Formula & Symmetry & Functional & Mean interband ε2 from 800 to 2500 nm \\
\hline
SrCu5P3 & Cmcm & r2SCAN meta-GGA & 21 \\